Simulation summary

Cr1 Mo1 W1 in P3m1 by r²SCAN => plasma frequency 5.89 eV, rms Fermi velocity 6.65 ×10⁵ m/s, resistivity times mean free path 9.90 ×10⁻¹⁶ Ω m², lowest plasma frequency 5.79 eV, highest plasma frequency 6.09 eV, resistivity times mean free path along best axis 9.22 ×10⁻¹⁶ Ω m²
Au1 Ca2 Ga7 in P4mm by r²SCAN => plasma frequency 4.95 eV, rms Fermi velocity 9.52 ×10⁵ m/s, resistivity times mean free path 20.1 ×10⁻¹⁶ Ω m², lowest plasma frequency 1.92 eV, highest plasma frequency 5.91 eV, resistivity times mean free path along best axis 14.3 ×10⁻¹⁶ Ω m²
MgTiPt in P-3m1 by r²SCAN => plasma frequency 2.99 eV, rms Fermi velocity 3.25 ×10⁵ m/s, resistivity times mean free path 18.8 ×10⁻¹⁶ Ω m², lowest plasma frequency 2.38 eV, highest plasma frequency 3.26 eV, resistivity times mean free path along best axis 16.0 ×10⁻¹⁶ Ω m²
Ti3NiIr2Zn2Al in Amm2 by r²SCAN => plasma frequency 2.42 eV, rms Fermi velocity 2.29 ×10⁵ m/s, resistivity times mean free path 21.0 ×10⁻¹⁶ Ω m², lowest plasma frequency 2.25 eV, highest plasma frequency 2.62 eV, resistivity times mean free path along best axis 18.8 ×10⁻¹⁶ Ω m²
Ir2 Lu5 in C2/c by r²SCAN => plasma frequency 1.87 eV, rms Fermi velocity 2.06 ×10⁵ m/s, resistivity times mean free path 32.0 ×10⁻¹⁶ Ω m², lowest plasma frequency 1.52 eV, highest plasma frequency 2.10 eV, resistivity times mean free path along best axis 27.5 ×10⁻¹⁶ Ω m²
Mo5 Nb1 Ta6 in Cmmm by r²SCAN => plasma frequency 6.60 eV, rms Fermi velocity 5.73 ×10⁵ m/s, resistivity times mean free path 7.41 ×10⁻¹⁶ Ω m², lowest plasma frequency 5.88 eV, highest plasma frequency 7.39 eV, resistivity times mean free path along best axis 6.21 ×10⁻¹⁶ Ω m²
NiAuS2 in R-3m by r²SCAN => plasma frequency 2.37 eV, rms Fermi velocity 3.06 ×10⁵ m/s, resistivity times mean free path 32.0 ×10⁻¹⁶ Ω m², lowest plasma frequency 1.03 eV, highest plasma frequency 2.81 eV, resistivity times mean free path along best axis 23.4 ×10⁻¹⁶ Ω m²
In1 Na2 Pa1 Te4 in P2/m by r2SCAN+rVV10 => plasma frequency 1.71 eV, rms Fermi velocity 3.27 ×10⁵ m/s, resistivity times mean free path 60.5 ×10⁻¹⁶ Ω m², lowest plasma frequency 0.38 eV, highest plasma frequency 2.11 eV, resistivity times mean free path along best axis 40.5 ×10⁻¹⁶ Ω m²
B6 Eu3 Rh8 in Fmmm by r²SCAN => plasma frequency 2.59 eV, rms Fermi velocity 2.65 ×10⁵ m/s, resistivity times mean free path 24.3 ×10⁻¹⁶ Ω m², lowest plasma frequency 2.28 eV, highest plasma frequency 2.92 eV, resistivity times mean free path along best axis 19.6 ×10⁻¹⁶ Ω m²
Ta2FeAl3 in P63/mmc by r²SCAN => plasma frequency 2.60 eV, rms Fermi velocity 3.32 ×10⁵ m/s, resistivity times mean free path 25.7 ×10⁻¹⁶ Ω m², lowest plasma frequency 2.57 eV, highest plasma frequency 2.66 eV, resistivity times mean free path along best axis 24.8 ×10⁻¹⁶ Ω m²
Au3 Cu4 Pd2 in C2/m by r²SCAN => plasma frequency 6.52 eV, rms Fermi velocity 8.58 ×10⁵ m/s, resistivity times mean free path 10.4 ×10⁻¹⁶ Ω m², lowest plasma frequency 6.14 eV, highest plasma frequency 6.83 eV, resistivity times mean free path along best axis 9.92 ×10⁻¹⁶ Ω m²
As1 C2 Si1 Ta4 in P-6m2 by r²SCAN => plasma frequency 4.26 eV, rms Fermi velocity 6.48 ×10⁵ m/s, resistivity times mean free path 18.5 ×10⁻¹⁶ Ω m², lowest plasma frequency 4.09 eV, highest plasma frequency 4.58 eV, resistivity times mean free path along best axis 15.6 ×10⁻¹⁶ Ω m²
Cr2 O6 Ta1 in P-31m by r2SCAN+U => plasma frequency 1.56 eV, rms Fermi velocity 1.33 ×10⁵ m/s, resistivity times mean free path 29.1 ×10⁻¹⁶ Ω m², lowest plasma frequency 1.45 eV, highest plasma frequency 1.77 eV, resistivity times mean free path along best axis 22.5 ×10⁻¹⁶ Ω m²
Ir5PdAl6 in Cmmm by r²SCAN => plasma frequency 3.34 eV, rms Fermi velocity 4.35 ×10⁵ m/s, resistivity times mean free path 21.4 ×10⁻¹⁶ Ω m², lowest plasma frequency 2.83 eV, highest plasma frequency 3.82 eV, resistivity times mean free path along best axis 17.1 ×10⁻¹⁶ Ω m²
Y6SnP2Se3 in C2/m by r²SCAN => plasma frequency 3.64 eV, rms Fermi velocity 6.24 ×10⁵ m/s, resistivity times mean free path 24.6 ×10⁻¹⁶ Ω m², lowest plasma frequency 3.13 eV, highest plasma frequency 3.87 eV, resistivity times mean free path along best axis 20.7 ×10⁻¹⁶ Ω m²
Al1 Ge3 Pt4 Sr2 in P-4m2 by r²SCAN => plasma frequency 4.41 eV, rms Fermi velocity 5.40 ×10⁵ m/s, resistivity times mean free path 14.2 ×10⁻¹⁶ Ω m², lowest plasma frequency 2.48 eV, highest plasma frequency 5.11 eV, resistivity times mean free path along best axis 10.6 ×10⁻¹⁶ Ω m²